Calculated properties

- InSiCN in P3m1, trigonal: MS2 V/N 12.5 Å³/atom
- K2Na2MgZn3P4 in Fmm2, +2% uniaxial strain along [100]: HSE06 longest P–neighbour distance in the first coordination sphere 2.590 Å, mean lateral strain ε$_{lat}$ -0.682 %